Calculated properties

Q: What does PBE give for ordered Cd0.5Zn0.5O (R3m, #160)?
A: The average volume per atom is 14.5 Å³ per atom.

Q: What does EAM (force field) give for the Pt-Ni-Al compound PtNi6Al (P4/mmm, #123)?
A: The average volume per atom is 11.7 Å³ per atom.

Task: estimate the GFN1-xTB (tight binding) result for gallium aluminum arsenide (GaAl5As6) (Pmm2, #25) (+3% (001) biaxial strain).
Answer: average volume per atom 22.5 Å³ per atom

Task: estimate the MACE-MPA-0 (machine-learned potential) result for MgZnGeSb2 (P-6m2, #187) (P = 0.5 GPa).
Answer: average volume per atom 26.9 Å³ per atom

Q: What does SevenNet-l3i5 (machine-learned potential) give for wurtzite Si0.5Ge0.5?
A: The average volume per atom is 21.9 Å³ per atom.

Task: estimate the SCAN result for InAlAsSb (Pmm2, #25) (uniaxial strain ε = +1.2% along [001]).
Answer: average volume per atom 28.6 Å³ per atom

Q: What does MACE-MPA-0 (machine-learned potential) give for dysprosium niobium sulfide (DyNbS4) (I-4m2, #119) (P = 1 GPa)?
A: The average volume per atom is 25.3 Å³ per atom.

Task: estimate the MEAM (force field) result for the Fe-Pd compound FePd (R-3m, #166) (-2% (0001) biaxial strain).
Answer: average volume per atom 13.4 Å³ per atom